Simulation summary

| Compound | Theory | Remark | net magnetic moment μ [μB/atom] |
|---|---|---|---|
| LTT NiO4Pr2 | r2SCAN+U | 4f moments left out | 0.00 |